[PBE] Fe3Ni4 (space group C2/m, monoclinic), -3% biaxial strain in (100), no Poisson relaxation: electronic DOS in a window of about ±0.2 eV centered on the Fermi energy = 0.934 states/eV per atom, electron spin polarization in an energy window around E_F = -59.34 %, maximum local spin moment = 2.570 Bohr magnetons, strain energy = 30.92 meV per atom, avg. in-plane stress (+ = tension) = -15.90 GPa